First-principles data

Crystal	Case	Method	Remark	Free-surface segregation energy from an interstitial site in bulk Au (negative if bound) (solute at its most stable site on either fracture surface) [eV]
O segregated at the Σ5 (210)[001] symmetric tilt grain boundary in fcc Au	A = 0.76 nm² per solute	DFT (r2SCAN)	not checked against measurements	-1.34